1. Rh3AgCu2Al2 (Pmmm), +0.8% uniaxial deformation along [010]: DFT-PBEsol density of states N(E) averaged over approximately EF ± 0.2 eV 0.369 states/eV per atom, E_strained − E_unstrained 0.618 meV/atom, σ_uniaxial (tensile > 0) 1.838 GPa